We ran PBE on Ba1 O2 Pd1 (space group #74) (in the PbPdO2 lattice) (remark: doubtful) and found that its mean distance from the Ba site to its 4 nearest neighbours is 2.484 Å.